{"compound": "sapphire (Al2O3)", "system": "Sc-for-Al substitution (Sc_{Al})", "method": "r2SCAN with HSE06 band edges", "highest stable charge state [e]": 0.00, "lowest stable charge state q [e]": -1}
{"compound": "CaF2", "space_group": "Fm-3m", "system": "Na on Ca's site", "method": "r2SCAN with HSE06 band edges", "remark": "a further charge may be stable; this method missed its lab check", "highest stable charge state [e]": 0.00, "lowest stable charge state q [e]": -1}
{"compound": "cuprite Cu2O", "system": "Na at an interstitial site (Na_{i})", "method": "r2SCAN with HSE06 band edges", "remark": "a lower state may be missing", "highest stable charge state [e]": 1, "lowest stable charge state q [e]": 0.00}
{"compound": "tungstenite (WS2)", "space_group": "P63/mmc", "system": "Au at an interstitial site (Au_{i})", "method": "DFT-HSE06", "remark": "a lower state may be missing; this method missed its lab check", "highest stable charge state [e]": 1, "lowest stable charge state q [e]": -1}
{"compound": "ferroelectric orthorhombic HfO2", "system": "Si at an interstitial site (Si_{i})", "method": "DFT-HSE06", "remark": "a lower state may be missing; this method missed its lab check", "highest stable charge state [e]": 4}
{"compound": "zeta-Nb2O5", "system": "C-for-Nb substitution (C_{Nb})", "method": "DD-RSH-CAM", "remark": "this method missed its lab check", "highest stable charge state [e]": 3, "lowest stable charge state q [e]": -1}
{"compound": "rutile titania", "system": "substitutional K impurity at the Ti site", "method": "DD-RSH-CAM", "highest stable charge state [e]": 1, "lowest stable charge state q [e]": -3}
{"compound": "cubic AlSb", "system": "Be-for-Al substitution (Be_{Al})", "method": "DD-RSH-CAM", "remark": "this method missed its lab check", "highest stable charge state [e]": 0.00, "lowest stable charge state q [e]": -1}
{"compound": "cristobalite-like GeSe2", "space_group": "I-42d", "system": "Mg on Ge's site", "method": "DFT-HSE06", "remark": "a further charge may be stable", "highest stable charge state [e]": 0.00, "lowest stable charge state q [e]": -2}
{"compound": "ZrHfO4", "space_group": "P-1", "system": "Fe at an interstitial site (Fe_{i}), alloy with an ordered atomic arrangement", "method": "r2SCAN with HSE06 band edges", "remark": "a lower state may be missing; a further charge may be stable", "highest stable charge state [e]": 4}
{"compound": "2H-MoSe2", "system": "B at an interstitial site (B_{i})", "method": "DD-RSH-CAM", "remark": "a lower state may be missing; this method missed its lab check", "highest stable charge state [e]": 1, "lowest stable charge state q [e]": -1}
{"compound": "cubic SrTiO3", "space_group": "Pm-3m", "system": "interstitial W", "method": "DD-RSH-CAM", "remark": "a lower state may be missing; a further charge may be stable; this method missed its lab check", "highest stable charge state [e]": 6, "lowest stable charge state q [e]": 0.00}
{"compound": "rutile MgF2", "space_group": "P42/mnm", "system": "W-for-Mg substitution (W_{Mg})", "method": "DFT-HSE06", "remark": "a further charge may be stable; the carriers may be the host's own; a charge may not be stable", "highest stable charge state [e]": 4}
{"compound": "Al3YN4", "space_group": "Cm", "system": "Cu-for-Y substitution (Cu_{Y}), alloy with an ordered atomic arrangement", "method": "r2SCAN with HSE06 band edges", "remark": "a further charge may be stable; this method missed its lab check", "highest stable charge state [e]": 4, "lowest stable charge state q [e]": -2}
{"compound": "4H-SiC", "space_group": "P63mc", "system": "Co on Si's site, on the 2b site with 4 C neighbours at a mean 1.89 Å", "method": "DFT-HSE06", "remark": "this method missed its lab check", "highest stable charge state [e]": 1, "lowest stable charge state q [e]": -2}
{"compound": "2H-MoS2", "system": "Cu at an interstitial site (Cu_{i})", "method": "DD-RSH-CAM", "remark": "a lower state may be missing; this method missed its lab check", "highest stable charge state [e]": 1, "lowest stable charge state q [e]": 0.00}